DFT results

revPBE+D3(BJ) run on AlAsIn2P2 [Cm] finished: E_form = -0.26 eV atom⁻¹
r2SCAN run on Al5As3PSb [Cm] finished: E_form = -0.55 eV atom⁻¹
PBEsol run on Ga2N12Sc9Y [C2/m] (remark: doubtful: it includes the strain energy of another functional's geometry) finished: E_form = -1.70 eV atom⁻¹
MACE-MPA-0+D3(BJ) (machine-learned potential) run on orthorhombic LaInO3 [Pnma] finished: E_form = -2.77 eV atom⁻¹